First-principles data

Task: estimate the optB88-vdW result for a tetragonal CaIrCoSi2(100) slab in I-4m2 (film 5.9 angstroms in thickness) (remark: doubtful).
Answer: work function Φ 4.02 eV

Task: estimate the EV93 result for a tetragonal TaRh2(001) slab in I41/amd (film 17.9 angstroms in thickness).
Answer: work function Φ 4.15 eV

Task: estimate the PBEsol result for a hexagonal TiNiSi(10-10) slab in P-62m (film 5.2 angstroms in thickness).
Answer: work function Φ 3.66 eV

Q: What does r2SCAN+rVV10 give for a tetragonal Mn4Co3Ni(110) slab in P4/mmm (film 6.0 angstroms in thickness)?
A: The work function Φ is 4.42 eV.

Task: estimate the HSE12s result for the (100) surface of Ti5In in Cmmm (8.2 Å film).
Answer: work function Φ 4.04 eV

Task: estimate the r²SCAN result for a Cu3Au-type TaIr3(311) slab (film 4.7 angstroms in thickness).
Answer: work function Φ 4.87 eV

Q: What does r²SCAN give for an orthorhombic Mg5VRh6(010) slab in Cmmm (film 6.5 angstroms in thickness)?
A: The work function Φ is 4.15 eV.

Q: What does r²SCAN give for a tetragonal LaRuIrB2(100) slab in I-4m2 (film 3.9 angstroms in thickness)?
A: The work function Φ is 4.60 eV.

Task: estimate the BLYP result for the (10-10) surface of Fe3Al in P63/mmc (8.8 Å film).
Answer: work function Φ 4.11 eV

Q: What does BLYP give for Bi incorporated on the Sn sublattice (BiSn) in a sheet of HfZrSnS6 (1/4 substitution)?
A: The work function Φ is 6.41 eV.

Q: What does r²SCAN give for a tetragonal RhAuCu2(110) slab in P4/mmm (film 3.9 angstroms in thickness)?
A: The work function Φ is 5.15 eV.

Q: What does PBEsol give for the (010) surface of Au3Ag4 in Immm (4.1 Å film) (remark: doubtful)?
A: The work function Φ is 4.84 eV.